Computed values

## tetragonal CsO$_2$
SCAN results
spin moment of O: 0.32 μB